{"compound": "single Cl-for-Si substitution 4.6 Å deep in the Si/Ti-terminated C54-TiSi2(131) slab", "system": "indexed with a < b < c", "method": "BEEF-vdW on rescaled rev-vdW-DF2 geometries", "remark": "the same calculation in rev-vdW-DF2 missed its lab check on pure metals", "substitution energy (Cl taken from gaseous HCl minus ½ H2, Si returned to solid Si) [eV]": 2.00}
{"compound": "aminated monoclinic HfO2(001), with 3.8 bridging NH2 and 3.8 bridging OH per nm²", "system": "band of the antisymmetric N-H stretch of NH2 bonded to two Hf (4 modes per cell), A_cell = 1.1 nm²", "method": "GGA-PBEsol", "remark": "not checked against measurements; rough, from few k-points", "infrared intensity (per cell, summed over both in-plane directions) [km/mol]": 16}